{"formula": "Cl₆Cs₄Sr", "sg": "R3̄c", "xc": "r²SCAN+rVV10", "hole mass (in the ab plane) [m_e]": 20, "hole mass (along c) [m_e]": 26}
{"formula": "AlCu₂MgS₄", "sg": "I4̄2m", "xc": "r²SCAN", "unscreened plasma energy of free electrons [eV]": 1.81, "least unscreened plasma energy over polarisations [eV]": 1.07, "lowest plasmon [eV]": 1.34, "width of clear window above plasmon [eV]": 0.43, "sunlight absorbed by an opaque piece [%]": 77, "daylight through a 10 nm film [%]": 93}
{"formula": "CaF₄Ni", "sg": "C2/c", "xc": "r²SCAN+U", "volume [Å³ per atom]": 12.4}
{"formula": "AlCaIn", "sg": "Pnma", "xc": "r²SCAN", "elastic constant (C44) [GPa]": 36.1, "elastic constant (C55) [GPa]": 31.0, "elastic constant (C66) [GPa]": 31.4}